DFT results

β-Si3N4(0001) with 6.0 OH and 6.0 NH per nm², reaction O-H* + Mo(NtBu)2(NMe2)2 → O-Mo(NtBu)(NHtBu)(NMe2)2* (Mo(NtBu)2(NMe2)2 = bis(tert-butylimido)bis(dimethylamido)molybdenum), 1.50 nm² cell, gas at 10 Pa
functional: transition-state theory on rev-vdW-DF2//r2SCAN+rVV10
remark: this method missed its lab check on sticking probabilities; a lower path may exist; the slab has a lower form; with estimated vibrations
base-10 logarithm of the unimolecular rate constant from the adsorbed state in s⁻¹ at 250 °C: 6.2

a-SiO2 with a surface OH coverage of 4.1 per nm², reaction O-H* + Si2Cl6 → O-Si(SiCl3)Cl2* + HCl at a full inhibitor layer of (dimethylamino)trimethylsilane (bound by SiMe3(NMe2) + H* → SiC3H9* + C2H7N; 2.8 per nm²), 10 Pa gas pressure, 1.45 nm² cell
functional: transition-state theory on HSE06-D3(BJ)//r2SCAN+rVV10
remark: not checked against measurements; one patch of a glass that a learned potential made; the slab has a lower form; with estimated vibrations
base-10 logarithm of the unimolecular rate constant from the adsorbed state in s⁻¹ at 400 °C: -7.8

W native oxide, modeled as a-WO3 with 4.1 OH/nm², reaction O-H* + Ru(tmm)(CO)3 → O-Ru(CO)3(tmm·H)* (Ru(tmm)(CO)3 = tricarbonyl(trimethylenemethane)ruthenium) at a full inhibitor layer of acetic acid (bound by AcOH + OH* → C2H3O2* + H2O; 3.4 per nm²), 10 Pa gas pressure, 1.46 nm² cell
functional: transition-state theory on optB88-vdW//r2SCAN+rVV10
remark: not checked against measurements; an unconfirmed saddle; one patch of a glass that a learned potential made; with estimated vibrations
base-10 logarithm of the unimolecular rate constant from the adsorbed state in s⁻¹ at 250 °C: 0.8

bare ruthenium(0001), reaction [C11H19O2]* + HfCp(NMe2)3 → NMe2* + [C11H19O2]Hf(C5H5)(NMe2)2* (HfCp(NMe2)3 = (cyclopentadienyl)tris(dimethylamido)hafnium) at a full inhibitor layer of 2,2,6,6-tetramethyl-3,5-heptanedione (enol) (bound by Hthd → C11H19O2* + ½ H2; 1.9 per nm²), 10 Pa gas pressure, 1.57 nm² cell
functional: transition-state theory on optB88-vdW//r2SCAN+rVV10
remark: not checked against measurements; from a constrained structure, not a true saddle; with estimated vibrations
base-10 logarithm of the unimolecular rate constant from the adsorbed state in s⁻¹ at 250 °C: -18.7